Q: What does r2SCAN meta-GGA give for 71Al2O3-29Na2O glass (mol%) (remark: a learned potential made the glass)?
A: The static dielectric constant ε0 is 7.184.

Task: estimate the r2SCAN meta-GGA result for 87.6SiO2-12.4K2O glass (mol%) (remark: a learned potential made the glass).
Answer: static dielectric constant ε0 5.099